Calculations on Ba3In7Ga4 (C2/m, monoclinic) with r²SCAN yield a Ba 5d partial density of states at the Fermi level per eV per Ba atom of 0.41, an In 5s partial density of states at the Fermi level per eV per In atom of 0.094, an In 5p partial density of states at the Fermi level per eV per In atom of 0.28, a Ga 4s partial density of states at the Fermi level per eV per Ga atom of 0.061 and a Ga 4p partial density of states at the Fermi level per eV per Ga atom of 0.29. With r2SCAN+rVV10, we obtain for AgMgIn2Te4 (Fmm2, orthorhombic) an Ag 4d partial density of states at the Fermi level per eV per Ag atom of 0.017, an In 5s partial density of states at the Fermi level per eV per In atom of 0.22, an In 5p partial density of states at the Fermi level per eV per In atom of 0.14, a Te 5s partial density of states at the Fermi level per eV per Te atom of 0.021 and a Te 5p partial density of states at the Fermi level per eV per Te atom of 0.14. Calculations on La2Mn3Si5 (P-1) with r²SCAN yield a La 5d partial density of states at the Fermi level per eV per La atom of 0.52, a La 4f partial density of states at the Fermi level per eV per La atom of 0.084, a Mn 3d partial density of states at the Fermi level per eV per Mn atom of 0.74 and a Si 3p partial density of states at the Fermi level per eV per Si atom of 0.19. With r²SCAN, we obtain for Ti2PdC (R3m, rhombohedral) a Ti 3d partial density of states at the Fermi level per eV per Ti atom of 1.19, a Pd 4d partial density of states at the Fermi level per eV per Pd atom of 0.28 and a C 2p partial density of states at the Fermi level per eV per C atom of 0.093.